First-principles data

[PBE+D3(BJ)] monoclinic HfVSe₄ (No. 10): shortest Hf–X distance (X in the first shell) = 2.632 Å, first-shell Hf bond distance (max.) = 2.634 Å